formula	space group	method	remark	result
Ba2BiTaO6	P4/mmm	SevenNet-l3i5 (machine-learned potential)	-	formation energy -2.39 eV/atom
trigonal manganese cobalt gallium antimonide (Mn₃Co₆Ga₂Sb)	P-3m1	PET-OMat-S (machine-learned potential)	without LO-TO splitting	highest phonon wavenumber at q = 0 (without LO–TO splitting) 266 cm⁻¹